We ran scalar-relativistic r²SCAN on the ruthenium–cadmium neutral-atom pair in isolation (screened-to-unscreened ratio of the internuclear potential, for the lowest state found) (remark: not checked against measurements) and found that its screening function of the repulsive pair potential at 2.4 Å is -2.65e-05 and its screening function of the repulsive pair potential at 2.6 Å is -5.09e-05. When a Zn atom (bonded to 4 O; 3.97 Å from the defect) at an O vacancy holding two H (charge 0; as two H on metals; the missing O was bonded to 4 Zn; nearest metals Zn at 1.9 Å, Zn at 2.0 Å, Zn at 2.1 Å, Zn at 2.1 Å and Zn at 3.7 Å) in a-InGaZnO (In:Ga:Zn = 1:1:4) is calculated with LAK on r²SCAN geometries (remark: such values missed their lab check; a learned potential made the glass; includes a lasting rearrangement of the glass), the ⁶⁷Zn quadrupole coupling constant (C_Q) is 25.5 MHz.